Crystal	Symmetry	Case	Functional	Remark	Mean Fermi velocity v$_{F}$ [×10⁵ m/s]
CaMgPb	Pnma	relaxed using the r2SCAN functional, b the shortest axis and c the longest	r²SCAN + SOC	its Fermi surface is small, so slight doping could change this greatly	3.03
CaAuIn$_{2}$	Cmcm	r²SCAN geometry, a < c < b setting	r²SCAN + SOC	-	8.19
LaRh2P2	P4/nmm	r2SCAN structure	r²SCAN + SOC	-	3.93
ZrPdSb	Pnma	relaxed using the r2SCAN functional, b the shortest axis and c the longest	LAK	-	3.65
Ca$_{3}$Ag$_{2}$Al$_{7}$	R-3m	cell and coordinates from the r²SCAN meta-GGA	r2SCAN meta-GGA	-	7.34
pentatungsten trisilicide	I4/mcm	cell and coordinates from the r²SCAN meta-GGA	r²SCAN + SOC	-	3.79
CsCl-type SrCd	-	cell and coordinates from the r²SCAN meta-GGA	HSE06 hybrid DFT	-	8.41
Bi$_{2}$Ge$_{3}$Te$_{6}$	R3m	cell and coordinates from the r²SCAN meta-GGA	HSE06 hybrid DFT	without dispersion, so weakly bound layers or chains may lie too far apart; its Fermi surface is small, so slight doping could change this greatly; it has a gap, or nearly one, in some functional, so may be no metal; this method found a gap on its coarse mesh, which may be false	2.59
ZrTiTe$_{4}$	P2/m	structure optimized with r2SCAN, axes chosen so that a > c > b	r²SCAN + SOC	without dispersion, so weakly bound layers or chains may lie too far apart	3.75
La$_{5}$Ni$_{2}$Al$_{3}$	Cmcm	structure optimized with r2SCAN, axes chosen so that a > c > b	HSE06 hybrid DFT	-	2.53
LiGe	I4$_{1}$/amd	cell and coordinates from the r²SCAN meta-GGA	r²SCAN + SOC	-	8.68
AlB2-type titanium diboride	-	cell and coordinates from the r²SCAN meta-GGA	DFT (PBEsol)	-	6.20
CaCu$_{4}$In	F-43m	cell and coordinates from the r²SCAN meta-GGA	DFT (PBEsol)	-	6.05
HfCuSi	Pnma	relaxed using the r2SCAN functional, b the shortest axis and c the longest	DFT (PBEsol)	-	3.85
LaCuSi	P6$_{3}$/mmc	cell and coordinates from the r²SCAN meta-GGA	r2SCAN meta-GGA	-	4.45
BaPtGe$_{3}$	I4mm	cell and coordinates from the r²SCAN meta-GGA	HSE06 hybrid DFT	-	8.86